First-principles data

compound	space group	case	method	remark	result
Nb4W3	No. 1	-	r²SCAN	-	lattice parameter along the a axis 3.221 Å; cell length b 5.382 Å; unit cell dimension c 7.247 Å
LaOH	No. 166	-	HSE	-	volume per atom 15.6 Å³/atom
LiRuO3	C2/m	-	MACE-MPA-0 (machine-learned potential)	-	modulus of rigidity (Hill average) 31.96 GPa; Young's modulus E in the Hill approximation 83.09 GPa; VRH Poisson's ratio 0.300; polycrystalline longitudinal sound velocity 4.849 km s⁻¹; isotropic aggregate VS 2.593 km s⁻¹; Debye temperature derived from elastic moduli 388.9 K
ordered Hf1.5Zr0.5Rh	No. 123	neutral zirconium-on-hafnium antisite (13-fold site), 24-atom host supercell, chemical potentials taken from the elemental phases	DFT-LDA	doubtful: it includes the strain energy of another functional's geometry	E_f 0.01 eV
TaNb5C3	No. 146	-	HISS	-	DOS near EF (about ±0.4 eV) 0.242 states/eV per atom
Sr2AuGa4Ge3	No. 115	substitutional cadmium impurity at the gold site, 1-in-4 replacement	r²SCAN	-	energy of substitution 0.82 eV
MgZr2In	I4/mmm	(100) surface, 10.9 Å film	GGA-PBEsol	-	DOS near EF (about ±0.2 eV) 1.115 states/eV per atom
ordered K2PtTe1.5Se0.5	No. 8	-	MS-PBEl	doubtful	CBM effective mass 0.43 m_e
Mn2Fe	No. 15	-	DFT-LDA	-	DOS near EF (about ±0.2 eV) 1.097 states/eV per atom
BaFe2F8	C2	-	GGA-PBEsol	-	calculated largest eigenvalue gap in the neighborhood of the Fermi level 1.535 eV; calculated energy gap between occupied and unoccupied states 1.535 eV
Au4Ag3Sn2(100) surface	No. 12	17.5 Å thin film	GGA-PBEsol	-	surface energy per unit area 0.83 J/m²
HfPdAs(10-10) surface	No. 189	17.2 Å thin film	r²SCAN	-	DOS near EF (about ±0.2 eV) 0.590 states/eV per atom
FeCoNi2Pt4	I4/mmm	-	rVV10	-	magnetization M 0.99 μ_B/atom
NbWMo6	No. 123	-	HSE	-	DOS near EF (about ±0.4 eV) 0.379 states/eV per atom
Fr2NbSeBr5(100) surface	No. 107	15.1 Å thin film	GGA-PBEsol	-	surface energy per unit area 0.09 J/m²
MgSc5Se6	C2/m	neutral Se interstitial, 36-atom cell	HSE	-	DOS near EF (about ±0.4 eV) 0.364 states/eV per atom
ScAl2Si2	No. 164	-	HSE	doubtful: it includes the strain energy of another functional's geometry	ΔEf -0.33 eV per atom
Mg3Y2Sc	No. 123	-	PET-OMAD-S (machine-learned potential)	-	ΔEf -0.07 eV per atom
Zn2OS	No. 122	-	GGA-PBEsol	-	Debye temperature derived from elastic moduli 370.0 K
TaWCo9Cu	R3m	Zr substituting for Ta, 1 in 4	r²SCAN	-	lattice parameter along the a axis 5.082 Å; unit cell dimension c 18.65 Å; doped-site bond distance d_avg, averaged over the 12 nearest neighbours 2.605 Å; change in average atomic volume 0.701 %
BaZn2Sb2	No. 62	substitutional potassium impurity at the barium site, K doping level: 25%	r²SCAN	-	lattice parameter along the a axis 10.69 Å; cell length b 4.481 Å; unit cell dimension c 11.61 Å; doped-site bond distance d_avg, averaged over the 16 nearest neighbours 3.776 Å; change in average atomic volume -0.479 %
YScTi2O7	No. 5	-	DFT-LDA	doubtful: it includes the strain energy of another functional's geometry	ΔEf -3.62 eV per atom
InSb4Te7	P-3m1	-	DFT-LDA	-	DOS near EF (about ±0.4 eV) 0.262 states/eV per atom
TiMoW4PtAl	Pm	-	r²SCAN	-	mean interatomic distance between molybdenum and its 14 nearest neighbouring atoms 2.901 Å; mean interatomic distance between tungsten and its 14 nearest neighbouring atoms 2.898 Å